Formula	Symmetry	System	Functional	Remark	Surface energy [J/m²]
Cu(NO3)2	I41/a	(101) surface	r2SCAN+U+rVV10	may be polar	0.20
W2P	P21/m	(1 0 -1)-oriented surface	r2SCAN	-	2.53
Ba4Ce2BiNbO12	R-3	(10-14) surface	r2SCAN	-	0.69
Ba3Ca4H12Br2	P-6	(0001) surface	r2SCAN	-	0.55